Computed values

* La2CrVS6 (lanthanum chromium vanadium sulfide) in P2_1/c, monoclinic: r²SCAN volume per atom 20.7 A^3/atom
* Zr4PN3 in P6_3/mmc, hexagonal: r²SCAN n(Zr 4d) per atom summed over filled states 2.6, centroid of the occupied Zr 4d PDOS (E_F = 0) -3.77 eV, n(P 3p) per atom summed over filled states 3.7, centroid of the occupied P 3p PDOS (E_F = 0) -3.45 eV, n(N 2p) per atom summed over filled states 4.1, centroid of the occupied N 2p PDOS (E_F = 0) -5.21 eV
* Rh2PtAl3 intermetallic in P4/mmm, tetragonal: r²SCAN volume per atom 13.6 A^3/atom
* CsScPuBr6 (cesium scandium plutonium bromide) in C2, monoclinic: r²SCAN+rVV10 energy above the convex hull 55 meV per atom, atomisation energy per atom 3.88 eV atom⁻¹, mass density 4.13 g/cm3, ΔE_f with SOC -1.898 eV atom⁻¹
* BaSrPb2Br8 in Pmmm: r²SCAN+rVV10 energy separation ΔE to the next valence band 0.00 eV
* La2Bi2Ti3O12 (lanthanum bismuth titanium oxide) in Fmm2, orthorhombic: HSE computed electronic band gap 3.48 eV
* SrMgF4 in Cmcm: r²SCAN bulk elastic modulus 59 GPa
* Ba2MgZn3 in Cmcm: r²SCAN nearest-neighbour Zn–Zn distance 2.62 Å, d_NN(Mg–Zn) 2.91 Å, d_NN(Ba–Zn) 3.25 Å
* Ir2SnSb (iridium tin antimonide) in Pmc2_1, orthorhombic: r²SCAN bulk elastic modulus 148 GPa
* Tutton's salt K2Zn(SO4)2·6H2O: r²SCAN modulus of rigidity (G) 11.8 GPa, Young modulus 31.0 GPa, lateral contraction ratio ν 0.32, mass density 2.28 g/cm3, hydrostatic bulk modulus 28.1 GPa, elastic anisotropy index Aᵁ 0.40; vs experiment: density = 2.2458 g/cm³ (293 K)
* Ag2AuZn2 in C2/m: r²SCAN computed SOC-corrected band gap 0.00 eV
* AsP2BrO8 in C2/m, monoclinic: r²SCAN energy separation ΔE to the next valence band 0.11 eV